First-principles data

Q: What does PBEsol give for Hg₂Mg₂CsAs₃ (#47) (remark: without LO-TO splitting)?
A: The highest zone-center phonon frequency is 258 cm-1.

Q: What does r²SCAN give for GaCa₂Si₃ (#25)?
A: The formation energy is -0.44 eV/atom.

Task: estimate the PBEsol result for TiAg₂Rb₂Se₄ (#21) (in the K₂Ag₂TiSe₄ lattice).
Answer: static dielectric constant 9.4

Q: What does LDA give for 4H-SiC?
A: The computed smallest direct gap is 3.313 eV.
When SiC (3C, F-43m) is measured, the smallest direct gap is 6.0 eV (298 K).

Q: What does r²SCAN give for TiHfSi₂S₈ (#119) (uniaxially strained by -2.25% along [100])?
A: The lowest optical phonon at the zone centre (negative if imaginary) is -57.06 cm⁻¹, the mean electronic relative permittivity is 9.644 and the long-wavelength refractive index (mean over directions) is 3.106.

Task: estimate the r2SCANh result for BeCu2SiSe4 (I-42m).
Answer: volume 19.7 Å³/atom

Task: estimate the HSE06 result for Rb3AgI2 (Immm).
Answer: computed band gap 2.49 eV

Task: estimate the PBEsol result for CuIrW (#129).
Answer: elastic constant C33 309.1 GPa, elastic constant C44 124.5 GPa, Drude plasma energy (mean over directions) 5.877 eV, Drude plasma energy (in the basal plane) 6.553 eV, Drude plasma energy (along c) 4.211 eV and resistivity times mean free path, ρλ (mean over directions) 7.726 10⁻¹⁶ Ω m²

Task: estimate the r²SCAN result for PbTi₂Zr₂As (#107).
Answer: volume 19.6 Å³/atom

Task: estimate the MACE-MPA-0 (machine-learned potential) result for HgMg₄Se₂Te₃ (#44) (in the Mg₄MnSe₂Te₃ lattice).
Answer: lowest optical phonon at the zone centre (negative if imaginary) 22.59 cm⁻¹

Q: What does r2SCAN+D3(BJ)-ATM give for ZrLi₂F₆ (#162)?
A: The computed band gap is 7.50 eV.

Q: What does LDA give for Sn3S2BrCl (Cm) (on the lattice of Pb3S2BrCl)?
A: The computed smallest direct gap is 0.706 eV.

Task: estimate the PBEsol result for InScN₂ (#160) (uniaxially strained by -0.75% along [0001]).
Answer: computed smallest direct gap 1.356 eV

Task: estimate the r2SCAN+SOC result for Zr₄CN₂ (#139).
Answer: computed band gap 0.00 eV

Q: What does SevenNet-0 (machine-learned potential) give for In2Al3As2Sb3 (R3m) (-3% biaxial strain in the (0001) plane)?
A: The volume is 29.0 Å³/atom.

Q: What does optB88-vdW give for ZrBa₆Se₈ (#225)?
A: The formation energy is -2.00 eV/atom.